| Crystal | Symmetry | System | Method | Remark | Result |
|---|---|---|---|---|---|
| Hf2IrSi2 | Immm, no. 71 | - | r2SCAN meta-GGA | - | volume 16.2 Å³/atom |
| C18H16Cl2N2O10 | P-1, no. 2 | - | r2SCAN+rVV10 | - | elastic constant (C45) -2.9 GPa; elastic constant (C46) 3.4 GPa; elastic constant (C56) -1.6 GPa |
| Y2Zn6Ge3 | P-62m | - | r2SCAN meta-GGA | - | plasma frequency 2.20 eV; rms Fermi velocity 4.64 ×10⁵ m/s; resistivity times mean free path 49.6 ×10⁻¹⁶ Ω m²; lowest plasma frequency 2.01 eV; highest plasma frequency 2.54 eV; resistivity times mean free path along best axis 38.4 ×10⁻¹⁶ Ω m² |
| RbKSiSeS2 | C2/m, no. 12 | - | r2SCAN + spin-orbit coupling | - | r2SCAN gap with the coupling 2.90 eV |
| Y6Fe2Al | Immm, no. 71 | - | r2SCAN meta-GGA | - | mean Bader basin volume (Y) 22.1 Å³; mean Bader basin volume (Fe) 28.7 Å³; mean Bader basin volume (Al) 42.7 Å³ |
| Tm(HCO2)3 | R3m | - | r2SCAN meta-GGA | 4f levels left out | gap slope with pressure -22.2 meV/GPa; calculated gap slope with log volume 2.17 eV; calculated least direct gap slope with log volume 2.17 eV; hydrostatic bulk modulus 97.9 GPa |
| Mg4NiPt3 | I4/mmm, no. 139 | - | r2SCAN meta-GGA | - | nearest neighbours (Mg–Ni) 2.69 Å; nearest neighbours (Mg–Pt) 2.69 Å |
| Li2CeNdSe4 | P2/m, no. 10 | - | HSE06 hybrid DFT | 4f levels left out | calculated band gap 2.23 eV |
| Cs2NaFeH6 | P-3m1, no. 164 | - | r2SCAN meta-GGA | - | energy above hull 1 meV/atom; cohesive energy 2.32 eV/atom; density 3.13 g/cm³ |
| NaFe(PO4)F | Pbcn, no. 60 | - | r2SCAN+U | - | largest spin moment within a sphere 3.98 μB; best other order less best altermagnet -6.2 meV per magnetic atom |
| YScPdAu | F-43m, no. 216 | - | r2SCAN meta-GGA | - | mean Bader basin volume (Y) 14.7 Å³; mean Bader basin volume (Sc) 11.8 Å³; mean Bader basin volume (Pd) 26.4 Å³; mean Bader basin volume (Au) 29.1 Å³ |
| Tl2Cr2US6 | C2/m | - | r2SCAN meta-GGA | - | mean Bader basin volume (Tl) 30.5 Å³; mean Bader basin volume (Cr) 10.0 Å³; mean Bader basin volume (U) 19.0 Å³; mean Bader basin volume (S) 26.4 Å³ |
| Cu2CrTe4 | P-42m, no. 111 | - | r2SCAN+rVV10 | - | magnetic moment 0.00 μB/atom |
| CrFeAs4 | P2/m | - | r2SCAN meta-GGA | - | elastic constant (C11) 230 GPa; elastic constant (C12) 74.0 GPa; elastic constant (C13) 59.8 GPa; elastic constant (C22) 159 GPa; elastic constant (C23) 32.9 GPa; elastic constant (C33) 265 GPa |
| Ca2Pd3InGa4 | P-4m2 | - | r2SCAN meta-GGA | - | reflectance (450 nm) 56 %; reflectance (550 nm) 62 %; reflectance (633 nm) 75 %; reflectance (650 nm) 76 % |
| Ca3La2Pd4 | P21/c, no. 14 | - | r2SCAN meta-GGA | - | formation energy -0.71 eV/atom |
| LiCa3SbO6 | R-3c, no. 167 | 121Sb Mössbauer resonance | r2SCAN meta-GGA | - | isomer shift against InSb (Sb) 8.28 mm/s; quadrupole coupling (Sb) 0.06 mm/s; field gradient Vzz (Sb) -0.135 ×10²¹ V/m²; field gradient's asymmetry (Sb) 0.00 |
| KEuAg2Te4 | P4mm, no. 99 | - | r2SCAN+rVV10 | - | site moments (Eu) 6.82 μB |
| Zn5Ga4Al2 | C2/m, no. 12 | - | r2SCAN meta-GGA | - | mean Bader basin volume (Zn) 15.5 Å³; mean Bader basin volume (Ga) 19.0 Å³; mean Bader basin volume (Al) 13.2 Å³ |
| Ca2NAt | R-3m, no. 166 | - | r2SCAN meta-GGA | - | nearest neighbours (Ca–N) 2.52 Å; nearest neighbours (Ca–At) 3.37 Å |
| CsNiAcF6 | Imma | - | r2SCAN+U | - | nearest neighbours (Ni–F) 2.00 Å; nearest neighbours (Ac–F) 2.44 Å; nearest neighbours (Cs–F) 3.03 Å |
| tavorite vanadium fluorophosphate | - | - | r2SCAN+U | - | other spins edge below the valence band top 0.86 eV; other spins edge above the conduction band bottom 0.84 eV |
| SrPt2Sb2 | P4/nmm, no. 129 | - | r2SCAN meta-GGA | - | states at Fermi level with spin-orbit coupling 0.50 per eV per atom |
| Ni6AlGe | P4/mmm, no. 123 | - | r2SCAN meta-GGA | - | electrons per atom (filled shells, Ni 3d) 8.9; band centre from the Fermi level (filled shells, Ni 3d) -2.07 eV; electrons per atom (filled shells, Al 3p) 2.4; band centre from the Fermi level (filled shells, Al 3p) -4.36 eV; electrons per atom (filled shells, Ge 4s) 1.5; band centre from the Fermi level (filled shells, Ge 4s) -9.69 eV |